indium on the aluminum site near the interface of a-Al₂O₃ on a-In₃GaZn₂O₈, 0.3 Å into the amorphous Al2O3 from interface 1, at a site bonded to 4 O by DFT-HSE06 (remark: one site in one model; the glass itself may hold the carrier; a charge may be bound only by the small cell; this method missed its lab check) => vertical trap level ET − EV(a-In₃GaZn₂O₈) for charge +1 → 0 2.41 eV, E(q = 0, geometry of q = +1) − E(q = 0, relaxed geometry) 1.58 eV, total mass-weighted displacement, +1/0 4.0 amu^½ Å